Simulation summary

crystal  space group  system  method  remark  result
fluorinated bixbyite Y$_{2}$O$_{3}$(111) with 3.1 F/nm²  -  reaction Y* + 3 F* + 2 Al(CH3)3(g) → Y vacancy + YF(CH3)2(g) + 2 AlF(CH3)2(g) at a top Y atom (originally bonded to 3 O and 3 F), 1.94 nm^2 surface supercell  rev-vdW-DF2//r2SCAN+rVV10  r2SCAN+rVV10 missed its lab check on which materials etch  overall reaction energy per atom removed 9.03 eV
monoclinic HfO2  P21/c  Te on O's site, on the O site with 3 Hf neighbours at a mean 2.08 Å, net spin 0 μB at charge +2 and 1 μB at charge +1  r2SCAN  it has rearranged away from the named sites; one charge is never the lowest (negative U); the host also self-traps holes; such barriers missed their lab check, and real ones can be far lower  ΔE$_{b}$ for hole capture, q = +1 (classical, from potential energy curves along the configuration coordinate) 0.18 eV; non-radiative hole-capture barrier by Marcus theory, starting from charge state +1 0.08 eV
Ru(0001) precovered with 1/4 ML O in hcp hollow sites (2×2) after adsorption of 15.9 F atoms per nm²  -  removal of one surface atom as RuF4(g), 1.01 nm^2 surface supercell  r2SCAN+rVV10  not checked against measurements; a rebuilt layer, which a real surface needn't reach; an upper bound  E$_{removal}$ (easiest site found, any ligands from the surface) 1.92 eV
[NbO(O$_{2}$)(OH)$_{3}$(H$_{2}$O)]2- in aqueous media  -  distorted pentagonal bipyramidal, singlet, ligand bound by 2 O; ligand, in any protonation state: peroxide  B3LYP-D4/C-PCM with no outer waters  -  O–H bond length for the most positively charged H 0.970 Å; zero-point vibrational energy 186.0 kJ mol⁻¹; coordination number of the Nb center 7
the reaction CH2CHC(O)CHCCHC* → CHCHC(O)CHCCHC* + H* on Ni(111)  -  -  r2SCAN+rVV10//rev-vdW-DF2  the same calculation in rev-vdW-DF2 missed its lab check  forward barrier E$_{a}$,fwd, referenced to the adsorbed reactant 1.00 eV
the reaction SiCl2* → SiCl* + Cl* on Mo(110)  -  -  rev-vdW-DF2  not checked against measurements  reaction energy with each species adsorbed separately -1.32 eV
InGaZnO$_{4}$ in a low-density amorphous state at 5.53 g/cm³  -  Zn atom (bonded to 4 O; 3.43 Å from the defect) at an O vacancy (charge 0; the missing O was bonded to 1 In, 1 Ga and 1 Zn; nearest metals Zn at 1.4 Å, Ga at 1.7 Å, In at 1.9 Å, Zn at 2.8 Å and Zn at 3.4 Å)  r2SCAN  such values missed their lab check; a learned potential made the glass; the sign means little, as η is near 1  ⁶⁷Zn C_Q 21.2 MHz; η$_{Q}$ 0.99
gas-phase dissociative ionization e⁻ + InH(NMe2)2 → In(NMe2)2⁺ + H + 2 e⁻  -  -  B2GP-PLYP-D3(BJ)//ωB97X-D3(BJ)  not checked against measurements; a ground state's spin is unsure  0 K thermochemical limit for the reaction 9.18 eV
hydroxylated rutile SnO2(110), with 4.7 terminal OH and 4.7 bridging OH per nm², after replacing 4.7 OH per nm² by Cl  -  removal of one surface atom as SnCl4(g), 1.29 nm^2 surface supercell  r2SCAN+rVV10  not checked against measurements; an upper bound; sensitive to the slab's thickness  E$_{removal}$ (easiest site found, any ligands from the surface) 7.19 eV
O loss from HCHO* to give CH$_{2}$* and O* on Si-terminated C49-TiSi$_{2}$(021) (a axis shortest, b axis longest)  -  -  RPBE//rev-vdW-DF2  not checked against measurements; the surface itself rearranges  reaction energy with each species adsorbed separately -1.12 eV
4H-CSi  -  interstitial copper atom (Cu$_\text{i}$), 4H, q = +1, n$_{def}$ = 1×10²⁰ cm⁻³, without phonon-carrier scattering, isotropic average  r2SCAN + T-matrix and Boltzmann transport  this method missed its lab check on dopants that give free carriers; the defect's scattering is probably a little low  phononic thermal conductivity k$_{ph}$ at 200 K 296 W/(m·K); phononic thermal conductivity k$_{ph}$ at 400 K 137 W/(m·K); phononic thermal conductivity k$_{ph}$ at 600 K 93.4 W/(m·K)
the gas-phase dissociation AlHCl2 → AlCl2 + H  -  -  r2SCAN-D4//ωB97X-D3(BJ)  not checked against measurements  bond dissociation energy at 0 K 3.38 eV
Al(N(CH3)2)2(Me-amd) adsorbed on Al-terminated RuAl(100)  -  Me-amd: N,N'-dimethylacetamidinate  rev-vdW-DF2  -  minimum adsorbate–surface Al–Ru distance 2.53 Å; shortest bond between an Al atom of the adsorbate and an Al atom of the surface 2.64 Å; minimum adsorbate–surface N–Al distance 2.03 Å; longest intra-adsorbate Al-N bond length 2.00 Å; longest intra-adsorbate C-N bond length 1.47 Å; C–C bond length in the adsorbate 1.51 Å
Rh  Fm-3m, #225  isolated 1.76 nm thick (111) slab, 8 monolayers, 300 K, transport along [10-1]  RPBE on rescaled r2SCAN geometries  not checked against measurements; the relaxation wasn't fully converged; functionals differ widely on its moments  ballistic Landauer conductance per width 39.9 G₀/nm; specific ballistic conductance G$_{b}$/A 1.74 ×10¹⁵ S/m²; per-area ballistic conductance ratio (G/A)/(G/A)_bulk 0.768; bulk-normalized conductivity (CRTA, same τ as bulk) 0.630
the reaction Ti(CH3)Cl3* → Ti(CH3)Cl2* + Cl* on Al-terminated γ-TiAl(110)  -  -  rev-vdW-DF2  this method puts whole depositions too far uphill  reaction energy with each species adsorbed separately 0.48 eV
added carbon atom in amorphous Ta$_{36}$Si$_{14}$N$_{50}$  -  in one cell, at the highest saddle of the easiest endless path, with nearby atoms Si 1.84, Ta 2.03, Ta 2.11, Ta 2.37 Å away, without zero-point energy  PBEsol on rescaled r2SCAN geometries  not checked against measurements; for H in metallic glasses such barriers are mostly above the measured ones; a learned potential made the glass  activation energy of permeation (per atom, from diamond) 2.71 eV; diffusion barrier 2.86 eV
pyrrole adsorbed on bare β-Mo2N(001)  -  intact molecule, surface coverage 0.69 nm^-2  r2SCAN+rVV10  this method missed its lab check; the surface is metastable, as it has a lower form  E$_{slab}$+ads − E$_{slab}$ − E$_{ads}$,free -2.14 eV
amorphous SiO2 with 4.1 OH per nm²  -  reaction O-H* + Mo(C6H6)2 → O-Mo(C6H6)(C6H6·H)* at a full inhibitor layer of acetic acid (bound by AcOH + OH* → C2H3O2* + H2O; 3.4 per nm²), less one molecule per cell,, 1.45 nm² cell  HSE06-D3(BJ)//r2SCAN+rVV10  not checked against measurements; a spectator ligand has slipped on or left its metal; a structure isn't fully relaxed; one patch of a glass that a learned potential made; the slab has a lower form  reaction energy before product desorption, relative to the separated reactants 0.59 eV
gas-phase dissociative ionization e⁻ + HfCp2(NH2) → HfCp2⁺ + NH2 + 2 e⁻  -  -  ωB97M-V//ωB97X-D3(BJ)  not checked against measurements  0 K thermochemical limit for the reaction 9.86 eV
Si monovacancy near the interface between SiO$_{2}$ and Si(110)  -  site bonded to 1 O + 3 Si, 1.0 Å into Si from interface 1  HSE06  one site in one model; one charge is only metastable; includes a wider rearrangement of the stack; this method missed its lab check  vertical (Franck–Condon) transition level from charge state -2 to -1, above E$_{V}$ of Si 1.28 eV; reorganization energy in the final charge state, q = -2 → -1 0.25 eV; mass-weighted displacement ΔQ between charge states -1 and -2 2.7 amu^½ Å
gaseous SiH2(OH2)  -  name: aquadihydridosilicon  binary-encounter-Bethe (BEB) theory on Hartree-Fock orbitals with an ωB97M-V threshold  not checked against measurements  Maxwellian electron-impact ionization rate coefficient at T$_{e}$ = 2 eV 7.3e-16 m³/s; Maxwellian electron-impact ionization rate coefficient at T$_{e}$ = 3 eV 3.9e-15 m³/s; Maxwellian electron-impact ionization rate coefficient at T$_{e}$ = 5 eV 1.8e-14 m³/s; Maxwellian electron-impact ionization rate coefficient at T$_{e}$ = 10 eV 6.8e-14 m³/s
one Zn atom on free-standing graphene with a divacancy whose 4 rim atoms are replaced by N and O in turn  -  -  RPBE on r2SCAN+rVV10 geometries  not checked against measurements; a trap on the path costs more to leave; leaving the opening costs more  barrier to cross the sheet from its landing position 0.00 eV
bixbyite In$_{2}$O$_{3}$  Ia-3, #206  yttrium at the indium position (Y$_\text{In}$), In position of site symmetry C2, charge state 0, defect density 1E20/cm³  PBEsol (partly with r2SCAN force constants) + T-matrix and Boltzmann transport  the same calculation in r2SCAN missed its lab check  κ$_{L}$ (300 K, defect mass perturbation only) 12.7 W/(m·K); κ$_{L}$ (300 K, defect IFC perturbation only) 12.6 W/(m·K)
gas-phase reaction OCHCHCO → CHCHO + CO  -  -  PBE0-D3(BJ)  not checked against measurements; a species has a lower, rearranged form  heat of reaction, ΔH, at 298 K 343.0 kJ mol⁻¹; reaction entropy at 298 K and 1 bar 162 J/(mol K)
HgLaPd  P-62m, #189  relaxed using the r2SCAN functional  PBEsol + Boltzmann transport with a constant relaxation time  the same calculation in r2SCAN missed its lab check on Hall coefficients for a constant mean free path  initial slope dρ_H/dB of the ordinary Hall resistivity for B ∥ a at 295 K (negative if electron-like) -2.70 ×10⁻¹⁰ m³/C; normal Hall coefficient at 295 K in a weak magnetic field parallel to c (negative for n-type conduction) -0.889 ×10⁻¹⁰ m³/C; 295 K ordinary Hall coeff. (low field, avg. over directions, − for electrons, + for holes) -2.10 ×10⁻¹⁰ m³/C
reaction TiBr4(g) + 9/2 SiH2Cl2(g) → TiSi(s) + 3 SiHCl3(g) + 1/2 SiBr2(g) + 3/2 H2(g) + 3 HBr(g)  -  -  rev-vdW-DF2  this method missed its lab check, putting depositions too far uphill  electronic energy change of the reaction, ΔE 2.92 eV; ΔG$_{rxn}$ (200 °C, each gas at 1 bar) 1.50 eV; ΔG$_{rxn}$ (300 °C, each gas at 1 bar) 1.24 eV; ΔG$_{rxn}$ (400 °C, each gas at 1 bar) 0.98 eV
gas-phase reaction Ir(MeCp)(CO)2 + H2 → IrH(CO)2 + MeCpH  -  -  ωB97M(2)//PBE0-D3(BJ)  not checked against measurements  ΔrH(298 K) 237.5 kJ mol⁻¹
Cu  Fm-3m, #225  brittle cleavage along a (111) sheet of Os solutes occupying Cu lattice sites, osmium sheet concentration 4.52/nm², equivalent to 1 in every 4 primitive planar cells, neutral supercell, split at an interlayer distance of 2.06 Å and then relaxed, Os on the exposed face  r2SCAN  -  Bader charge on Os -0.42 e; shortest osmium-copper distance 2.512 Å; vertical position of Os with respect to the outermost host atom (positive outward) -0.10 Å
polar orthorhombic (Pca21) HfO2 with Ti on 6.25% of the cation sites  -  (001) film at -3% biaxial strain, one quasi-random Hf30Ti2O64 cell, single domain, axis 1 the long one and 3 along the polarization as counted from fluorite  r2SCAN+rVV10  not checked against measurements  elastic stiffness constant C$_{11}$ 510 GPa; elastic stiffness constant C$_{22}$ 423 GPa; elastic stiffness constant C$_{33}$ 450 GPa; elastic stiffness constant C$_{23}$ 169 GPa; elastic stiffness constant C$_{13}$ 156 GPa; elastic stiffness constant C$_{12}$ 229 GPa
dissociative ionization of gas-phase SrH$_{2}$ by electron impact to give SrH⁺ + H + 2e⁻  -  -  r2SCAN-D4//ωB97X-D3(BJ)  not checked against measurements  0 K thermochemical limit for the reaction 7.58 eV
O interstitial in amorphous Ga$_{2}$O$_{3}$  -  site where the 0 charge state forms a peroxide anion, each O coordinated to two Ga, at 1.97 and 1.98 Å for one O and 1.94 and 1.95 Å for the other  HSE06  a learned potential made the glass; not checked against measurements, and a related check on crystals missed; one site in one model  (0/2-) level relative to the valence band maximum 2.00 eV
A15 AlMo$_{3}$  -  -  r2SCAN  not checked against measurements  Fermi surface area (both spin channels included) 21.2 Å⁻²; mean Fermi velocity v$_{F}$ 5.21 ×10⁵ m/s; g(E$_{F}$), electronic density of states per atom at the Fermi level 0.417 states/(eV atom)